KAgPuBr6 (P-31c)
functional: r2SCAN+U
normalized first moment of the occupied Pu 5f projected density of states about the VBM: -2.41 eV
Br 4p orbital occupancy per atom: 5.4
normalized first moment of the occupied Br 4p projected density of states about the VBM: -1.97 eV

C6H16Cl2GeP2 (C2/c)
functional: r2SCAN+rVV10
normalized first moment of the occupied H 1s projected density of states about the VBM: -5.39 eV
Cl 3p orbital occupancy per atom: 5.6
normalized first moment of the occupied Cl 3p projected density of states about the VBM: -1.58 eV

Pb₂CaCs₃Cl₉ (P3̄m1)
functional: r2SCAN+rVV10
normalized first moment of the occupied Cl 3p projected density of states about the VBM: -2.15 eV

As3SI7 (Cm)
functional: r2SCAN+rVV10
normalized first moment of the occupied I 5p projected density of states about the VBM: -1.69 eV

ZnCeKTe₃ (Cmcm)
functional: r2SCAN+rVV10
normalized first moment of the occupied Zn 3d projected density of states about the VBM: -7.46 eV
Te 5s orbital occupancy per atom: 1.8
normalized first moment of the occupied Te 5s projected density of states about the VBM: -10.94 eV
Te 5p orbital occupancy per atom: 4.8
normalized first moment of the occupied Te 5p projected density of states about the VBM: -2.33 eV

Rb2TlInCl6 (P21/c)
functional: r2SCAN+rVV10
normalized first moment of the occupied In 5s projected density of states about the VBM: -6.55 eV
In 5p orbital occupancy per atom: 1.4
Cl 3p orbital occupancy per atom: 5.5
normalized first moment of the occupied Cl 3p projected density of states about the VBM: -1.79 eV

Cs₂GeSe₂S (C2/m)
functional: r2SCAN+rVV10
normalized first moment of the occupied Se 4p projected density of states about the VBM: -0.97 eV
S 3p orbital occupancy per atom: 4.7
normalized first moment of the occupied S 3p projected density of states about the VBM: -2.37 eV

orthorhombic PbCsBr₃
functional: r2SCAN+rVV10
normalized first moment of the occupied Br 4p projected density of states about the VBM: -1.48 eV

GaCo₂BiS₆ (P2₁/m)
functional: r2SCAN meta-GGA
normalized first moment of the occupied Ga 4s projected density of states about the VBM: -8.06 eV
Ga 4p orbital occupancy per atom: 1.7
S 3p orbital occupancy per atom: 4.5
normalized first moment of the occupied S 3p projected density of states about the VBM: -3.53 eV

Sr3PbTe4 (Pmmm)
functional: r2SCAN+rVV10
normalized first moment of the occupied Te 5p projected density of states about the VBM: -1.30 eV

Mn₂TlRbBr₆ (C2/c)
functional: r2SCAN+U+rVV10
normalized first moment of the occupied Mn 3d projected density of states about the VBM: -3.53 eV
Br 4p orbital occupancy per atom: 5.6
normalized first moment of the occupied Br 4p projected density of states about the VBM: -2.14 eV

CuCs₂PS₄ (Fddd)
functional: r2SCAN+rVV10
normalized first moment of the occupied S 3p projected density of states about the VBM: -3.30 eV